First-principles data

Task: estimate the DFT-PBE result for orthorhombic K2Ni3Te4 (Fmmm, no. 69).
Answer: cell volume per atom 29.0 Å3/atom